{"formula": "an isolated pair of neutral Hf and Tl atoms", "case": "lowest electronic state found", "xc": "scalar-relativistic r2SCAN", "highest occupied orbital energy (1.6 Å apart) [eV]": -3.71, "highest occupied orbital energy (1.8 Å apart) [eV]": -4.15, "highest occupied orbital energy (2 Å apart) [eV]": -4.09, "highest occupied orbital energy (2.2 Å apart) [eV]": -3.96, "highest occupied orbital energy (2.4 Å apart) [eV]": -3.87, "highest occupied orbital energy (2.6 Å apart) [eV]": -3.79}
{"formula": "lutetium–tantalum neutral-atom pair in isolation", "case": "lowest electronic state identified", "xc": "scalar-relativistic r2SCAN", "highest occupied orbital energy (0.9 Å apart) [eV]": -4.91, "highest occupied orbital energy (1 Å apart) [eV]": -4.43, "highest occupied orbital energy (1.1 Å apart) [eV]": -4.27, "highest occupied orbital energy (1.2 Å apart) [eV]": -3.85, "highest occupied orbital energy (1.3 Å apart) [eV]": -3.22, "highest occupied orbital energy (1.4 Å apart) [eV]": -3.35}